DFT results

Crystal	Space group	Method	Computed lowest direct bandgap [eV]	experimental value
Zn2SeTe	P3m1	DFT-PBE	0.443	ZnSe0.5Te0.5 (alloy, F-43m): band gap 2.12 eV